Computed values

At the DFT (PBE) level, a neutral Ge interstitial in GeSi3 [P3m1] (36-atom cell) shows a calculated highest occupied to lowest unoccupied eigenvalue gap of 0.000 eV.
According to DFT-LDA, a neutral vacant S site in 2H-moly disulfide [P6₃/mmc, #194] (calculated in a cell of 24 atoms) has a calculated highest occupied to lowest unoccupied eigenvalue gap of 0.172 eV.
According to DFT-LDA, a neutral H interstitial in Ca3GeO [Imma] (30-atom cell) has a calculated highest occupied to lowest unoccupied eigenvalue gap of 0.000 eV.
At the DFT (PBE) level, a C-on-As substitution in wurtzite gallium monoarsenide (25% C doping) shows a calculated highest occupied to lowest unoccupied eigenvalue gap of 0.000 eV.
At the DFT (PBE) level, Si6CGe5 [Pmm2] shows a calculated highest occupied to lowest unoccupied eigenvalue gap of 0.059 eV.
At the DFT (PBE) level, a neutral Al-on-Sb antisite (next to 3 Al and 1 Ga) in gallium aluminum antimonide GaAlSb₂ [R3m, #160] (calculated in a cell of 28 atoms) shows a calculated highest occupied to lowest unoccupied eigenvalue gap of 0.000 eV.
At the GFN1-xTB (tight binding) level, a Ga-on-Ge substitution (site 3 of 12) in Ge₆Si [Cm, #8] (4.17% Ga doping) shows a calculated highest occupied to lowest unoccupied eigenvalue gap of 0.000 eV.
According to RPBE, neutral interstitial As in CuAu-ordered InAlAs₂ [P-4m2, #115] (calculated in a cell of 32 atoms) has a calculated highest occupied to lowest unoccupied eigenvalue gap of 0.000 eV.